Simulation summary

a-Hf-Al-Si-Ti-O (cation ratio Hf:Al:Si:Ti = 55:25:13:7) / r2SCAN+rVV10 (remark: a learned potential made the glass; this method failed its lab check; its conductivities tend to be low) / Allen-Feldman thermal conductivity (600 K): 0.982 W/(m K)
amorphous silver-germanium-sulfur (10 at.% Ag, 17 at.% Ge and 73 at.% S) / r2SCAN+rVV10 (remark: a learned potential made the glass; this method failed its lab check; its conductivities tend to be low) / Allen-Feldman thermal conductivity (600 K): 0.202 W/(m K)
amorphous phosphorus-selenium (9 at.% P and 91 at.% Se) / r2SCAN+rVV10 (remark: a learned potential made the glass; this method failed its lab check; its conductivities tend to be low) / Allen-Feldman thermal conductivity (600 K): 0.136 W/(m K)
a-Hf22.8Y8.3Al6.8O49.7N12.4 / r2SCAN+rVV10 (remark: a learned potential made the glass; this method failed its lab check; its conductivities tend to be low) / Allen-Feldman thermal conductivity (100 K): 0.390 W/(m K) / Allen-Feldman thermal conductivity (150 K): 0.538 W/(m K) / Allen-Feldman thermal conductivity (200 K): 0.650 W/(m K) / Allen-Feldman thermal conductivity (250 K): 0.733 W/(m K) / Allen-Feldman thermal conductivity (400 K): 0.869 W/(m K) / Allen-Feldman thermal conductivity (500 K): 0.911 W/(m K)
amorphous silver-germanium-tellurium-selenium (13 at.% Ag, 16 at.% Ge, 42 at.% Te and 29 at.% Se) / r2SCAN+rVV10 (remark: a learned potential made the glass; this method failed its lab check; its conductivities tend to be low) / Allen-Feldman thermal conductivity (100 K): 0.136 W/(m K) / Allen-Feldman thermal conductivity (150 K): 0.142 W/(m K) / Allen-Feldman thermal conductivity (200 K): 0.144 W/(m K) / Allen-Feldman thermal conductivity (250 K): 0.145 W/(m K) / Allen-Feldman thermal conductivity (400 K): 0.146 W/(m K) / Allen-Feldman thermal conductivity (500 K): 0.146 W/(m K)
amorphous germanium-antimony-sulfur (35 at.% Ge, 32 at.% Sb and 33 at.% S) / r2SCAN+rVV10 (remark: a learned potential made the glass; this method failed its lab check; its conductivities tend to be low) / Allen-Feldman thermal conductivity (100 K): 0.157 W/(m K) / Allen-Feldman thermal conductivity (150 K): 0.169 W/(m K) / Allen-Feldman thermal conductivity (200 K): 0.174 W/(m K) / Allen-Feldman thermal conductivity (250 K): 0.177 W/(m K) / Allen-Feldman thermal conductivity (400 K): 0.180 W/(m K) / Allen-Feldman thermal conductivity (500 K): 0.181 W/(m K)
a-In-Ge-Sn-W-O (cation ratio In:Ge:Sn:W = 55:21:14:10) / r2SCAN+rVV10 (remark: a learned potential made the glass; this method failed its lab check; its conductivities tend to be low) / Allen-Feldman thermal conductivity (600 K): 0.736 W/(m K)
amorphous Si90N10 at 2.528 g/cm³ / r2SCAN+rVV10 (remark: a learned potential made the glass; this method failed its lab check; its conductivities tend to be low) / Allen-Feldman thermal conductivity (100 K): 0.436 W/(m K) / Allen-Feldman thermal conductivity (150 K): 0.585 W/(m K) / Allen-Feldman thermal conductivity (200 K): 0.673 W/(m K) / Allen-Feldman thermal conductivity (250 K): 0.726 W/(m K) / Allen-Feldman thermal conductivity (400 K): 0.797 W/(m K) / Allen-Feldman thermal conductivity (500 K): 0.815 W/(m K)
amorphous Sb36Ge34Te30 / r2SCAN+rVV10 (remark: a learned potential made the glass; this method failed its lab check; its conductivities tend to be low) / Allen-Feldman thermal conductivity (100 K): 0.156 W/(m K) / Allen-Feldman thermal conductivity (150 K): 0.163 W/(m K) / Allen-Feldman thermal conductivity (200 K): 0.165 W/(m K) / Allen-Feldman thermal conductivity (250 K): 0.166 W/(m K) / Allen-Feldman thermal conductivity (400 K): 0.168 W/(m K) / Allen-Feldman thermal conductivity (500 K): 0.168 W/(m K)
amorphous Al48Hf42Si5Zr5 oxynitride with 33% N / r2SCAN+rVV10 (remark: a learned potential made the glass; this method failed its lab check; its conductivities tend to be low) / Allen-Feldman thermal conductivity (600 K): 1.00 W/(m K)
amorphous Hf90Al5Si5 oxynitride with 50% N / r2SCAN+rVV10 (remark: a learned potential made the glass; this method failed its lab check; its conductivities tend to be low) / Allen-Feldman thermal conductivity (600 K): 0.943 W/(m K)
a-Si0.215C0.785:H (21 at.% H, ρ = 2.788 g/cm³) / r2SCAN+rVV10 (remark: a learned potential made the glass; the glass is under strong stress; this method failed its lab check; its conductivities tend to be low) / Allen-Feldman thermal conductivity (100 K): 0.406 W/(m K) / Allen-Feldman thermal conductivity (150 K): 0.672 W/(m K) / Allen-Feldman thermal conductivity (200 K): 0.895 W/(m K) / Allen-Feldman thermal conductivity (250 K): 1.07 W/(m K) / Allen-Feldman thermal conductivity (400 K): 1.42 W/(m K) / Allen-Feldman thermal conductivity (500 K): 1.54 W/(m K)